Simulation summary

[DFT (LDA)] GeO, sheet: electron affinity = 3.80 eV
[DFT (PBEsol)] fluorite cadmium fluoride, biaxial ε∥ = -1.2%, (001) plane: lowest optical phonon at the zone centre (negative if imaginary) = 222.9 cm⁻¹, mean electronic relative permittivity = 2.910, long-wavelength refractive index (mean over directions) = 1.706, birefringence (extraordinary less ordinary index) = 0.009; vs experimental value: unstrained CdF2 (Fm-3m): refractive index = 1.56 (at 589 nm, 298 K); unstrained CdF2 (fluorite, Fm-3m): electronic permittivity = 2.4 (80 K)
[PBE0] Pb5S2Se2Te (Amm2): calculated band gap = 1.25 eV
[mBJ] InGaAlSb3 (Imm2, #44), uniaxial ε_[001] = +1%, ε⊥ = 0: calculated band gap = 0.87 eV
[SevenNet-0 (machine-learned potential)] LiAlTi2O6 (P4/mmm) (remark: without LO-TO splitting): top optical phonon = 828 cm-1
[DFT (PBEsol)] cubic perovskite cesium lead bromide, uniaxial [110] strain of -3% (remark: doubtful: the result may have an error that comes from the set-up or the analysis): mean electron mass = 0.20 m_e
[DFT (PBEsol)] Ta3FeS6 (P6_322, #182), uniaxial [0001] strain of -1%: mean transverse strain = 0.183 %
[CHGNet 0.3.0 (machine-learned potential)] Hg2Cd (I4/mmm): volume = 25.8 Å³/atom